First-principles data

At the rev-vdW-DF2 level, a 5-layer stack of MoS2 in AbA BaB CbC BaB AbA stacking (stacking sequence read from the bottom up, capital letters denote anions) (remark: not checked against measurements) shows a mean electrostatic potential at layer 2's atoms minus layer 1's (from the bottom) of 10.3 mV, a mean electrostatic potential at layer 3's atoms minus layer 2's (from the bottom) of 62.3 mV, a mean electrostatic potential at layer 4's atoms minus layer 3's (from the bottom) of -62.3 mV and a mean electrostatic potential at layer 5's atoms minus layer 4's (from the bottom) of -10.3 mV.

According to DFT-HSE06, the point defect C_i in monoclinic ZrO2 (energetically preferred configuration in each charge state) (remark: not checked against measurements) has a relaxation volume (charge +4, Fermi level at the valence band top) of 15.5 Å³, a relaxation volume (charge +4, Fermi level at the conduction band bottom) of 13.2 Å³, a slope of the formation energy with tensile biaxial strain in the (001) plane (charge +4, Fermi level at the valence band top) of 38 meV/% and a slope of the formation energy with tensile strain under uniaxial stress along [100] (charge +4, Fermi level at the valence band top) of -53 meV/%.

According to binary-encounter-Bethe (BEB) theory on Hartree-Fock orbitals with an ωB97M-V threshold, gaseous VO2(OH) (name: hydroxodioxovanadium) (remark: not checked against measurements; its ionization threshold is unsure; Hartree-Fock's electronic state may differ from DFT's) has a total electron-impact ionization cross section at 100 eV of 7.32 Å², a total electron-impact ionization cross section at 200 eV of 6.48 Å², a total electron-impact ionization cross section at 500 eV of 4.16 Å² and a total electron-impact ionization cross section at 1000 eV of 2.62 Å².

According to DD-PBE0 on HSE06 geometries, the V_O–V_O pair in hexagonal La2O3 (charge -3, spin 3/2, on the O site with 4 La at a mean 2.39 Å and the O site with 4 La at a mean 2.39 Å, about C2h symmetry, nucleus: O with 4 La at 2.31 to 2.42 Å, 2.4 Å from the atom with the most spin, mean of 4 alike) (remark: the ground state is unsure) has an isotropic ¹⁷O hyperfine coupling a of -1.18 MHz, an axial ¹⁷O hyperfine coupling b (A∥ = a + 2b) of 1.07 MHz, a quadrupole coupling eQVzz/h of ¹⁷O of 1.16 MHz and a net spin on the atom (in its Voronoi cell) of 0.136 electrons.